Computed values

Within r2SCAN+rVV10, the V(110)–TiO2(110) (brookite type) interface is found to have an interfacial distance of 1.09 Å. Within r²SCAN, Ti19Si8 (Cmmm) is found to have a max. atomic moment of 0.69 μB, a magnetisation μ_0M of 0.00 T, a Fermi-level spin polarization magnitude of 0.00 % and a ferromagnetic stabilization energy relative to the lowest competing magnetic order of -49 meV per magnetic atom.